Ca5Pt2Ge (I4/mcm) was studied in DFT (r2SCAN), where its σ_abs/V for a small spherical nanoparticle in water at λ = 400–700 nm equals 24 μm²/μm³ and its σ_abs/V for a small spherical nanoparticle in water at λ = 700–1350 nm equals 7.9 μm²/μm³.
ZrCuGa (P63/mmc) was studied in DFT (r2SCAN), where its σ_abs/V for a small spherical nanoparticle in water at λ = 400–700 nm equals 12 μm²/μm³ and its σ_abs/V for a small spherical nanoparticle in water at λ = 700–1350 nm equals 4.7 μm²/μm³.
Ca2YSc (P4mm) was studied in DFT (r2SCAN), where its σ_abs/V for a small spherical nanoparticle in water at λ = 400–700 nm equals 42 μm²/μm³ and its σ_abs/V for a small spherical nanoparticle in water at λ = 700–1350 nm equals 5.6 μm²/μm³.
MgWNi6 (P4/mmm) was studied in DFT (r2SCAN), where its σ_abs/V for a small spherical nanoparticle in water at λ = 400–700 nm equals 9.1 μm²/μm³ and its σ_abs/V for a small spherical nanoparticle in water at λ = 700–1350 nm equals 2.3 μm²/μm³.
Within DFT (r2SCAN), Ca2Rh4GaSn3 (P-4m2) is found to have a σ_abs/V for a small spherical nanoparticle in water at λ = 400–700 nm of 26 μm²/μm³ and a σ_abs/V for a small spherical nanoparticle in water at λ = 700–1350 nm of 5.2 μm²/μm³.
Nb12RuIn3 (Pmmm) was studied in DFT (r2SCAN), where its σ_abs/V for a small spherical nanoparticle in water at λ = 400–700 nm equals 12 μm²/μm³ and its σ_abs/V for a small spherical nanoparticle in water at λ = 700–1350 nm equals 3.4 μm²/μm³.
Within r2SCAN+rVV10, TaNi2Sb2 (Pnma) is found to have a σ_abs/V for a small spherical nanoparticle in water at λ = 400–700 nm of 9.4 μm²/μm³ and a σ_abs/V for a small spherical nanoparticle in water at λ = 700–1350 nm of 5.0 μm²/μm³.
Within DFT (r2SCAN), FeCoNiGa (F-43m) is found to have a σ_abs/V for a small spherical nanoparticle in water at λ = 400–700 nm of 15 μm²/μm³ and a σ_abs/V for a small spherical nanoparticle in water at λ = 700–1350 nm of 7.3 μm²/μm³.
Within DFT (r2SCAN), UBC (Cmcm) is found to have a σ_abs/V for a small spherical nanoparticle in water at λ = 400–700 nm of 15 μm²/μm³ and a σ_abs/V for a small spherical nanoparticle in water at λ = 700–1350 nm of 4.2 μm²/μm³.
Within DFT (r2SCAN), Zr2Pd2CuAuIn2 (P-4m2) is found to have a σ_abs/V for a small spherical nanoparticle in water at λ = 400–700 nm of 15 μm²/μm³ and a σ_abs/V for a small spherical nanoparticle in water at λ = 700–1350 nm of 6.5 μm²/μm³.
Within DFT (r2SCAN), Sr2Au3Al6 (P-62m) is found to have a σ_abs/V for a small spherical nanoparticle in water at λ = 400–700 nm of 19 μm²/μm³ and a σ_abs/V for a small spherical nanoparticle in water at λ = 700–1350 nm of 4.2 μm²/μm³.
SrPd2AsP (I4/mmm) was studied in DFT (r2SCAN), where its σ_abs/V for a small spherical nanoparticle in water at λ = 400–700 nm equals 25 μm²/μm³ and its σ_abs/V for a small spherical nanoparticle in water at λ = 700–1350 nm equals 8.1 μm²/μm³.